First-principles data

Within PBEsol0, tetragonal CsRbI2 (#123) (remark: doubtful: it includes the strain energy of another functional's geometry) is found to have a ΔE_mix vs. Fm-3m RbI and Fm-3m CsI of 9.216 meV atom⁻¹.